DFT results

| compound | space group | system | theory | remark | result | observed |
|---|---|---|---|---|---|---|
| CsHf3B9 | P6/mmm | - | r²SCAN | - | volume per atom 12.5 Å3/atom | - |
| magnesium titanium nitride (Mg7Ti10N18) | C2 | - | r²SCAN | - | total magnetic moment per atom 0.00 Bohr magnetons per atom | - |
| neodymium cobalt silicide (NdCoSi) | P4/nmm | - | r²SCAN+rVV10, with faces that a learned potential relaxed and DFT didn't | - | energy of formation of a 5 nm nanocrystal based on surface slabs optimised with an ML potential instead of DFT -0.455 eV/atom | - |
| calcium tin sulfide (Ca2SnS4) | Cmmm | - | HSE | - | calculated band-gap energy 2.06 eV | Ca2SnS4 (orthorhombic): band gap = 2.32 eV |
| lanthanum copper oxide (La10Cu7O22) | Cmmm | - | r²SCAN+U+rVV10 | - | highest magnetic moment on any atom 0.61 Bohr magnetons; saturation magnetization 0.00 T; ferromagnetic stabilization energy relative to the lowest competing magnetic order -127 meV per magnetic atom | - |
| RbNbB2O6 | Pna21 | - | r²SCAN | - | density ρ 3.56 g/cc; decomposition energy (negative if stable) -9 meV per atom; cohesive energy (E_coh) 6.37 eV/atom | - |
| titanium mercury oxide (Ti2HgO) | P-3m1 | - | r²SCAN | - | heat of formation -1.38 eV/atom | - |
| Tc2P | Pnma | (101) surface | RPBE | - | RPBE molecular adsorption energy of N2 -0.48 eV | - |
| thallium yttrium zinc sulfide (TlYZnS3) | Cmcm | - | r²SCAN | - | heat of formation -1.44 eV/atom | - |
| Ta2Ir2GaSb | I-42d | (213) surface | r²SCAN+rVV10 | may be polar | E_surf 2.49 J/m^2 | - |
| BiAs3O6 | P-1 | - | r²SCAN+rVV10 | - | modulus of elasticity in shear 19 GPa; modulus of elasticity in tension 47 GPa | - |
| CsSc3Te5 | C2/m | - | r²SCAN+rVV10 | - | heat of formation -1.50 eV/atom | - |
| Nb4S9 | R3m | (0001) surface | r²SCAN+D4 | - | E_surf 0.08 J/m^2 | - |
| LiIrPd3CdZn2 | Cmme | (111) surface | r²SCAN | - | E_surf 1.34 J/m^2 | - |
| Ac6AsS5 | P-3m1 | - | r²SCAN | - | heat of formation -2.22 eV/atom | - |
| lithium protactinium chloride (Li2PaCl6) | P-31c | - | HSE | - | calculated band-gap energy 3.39 eV | - |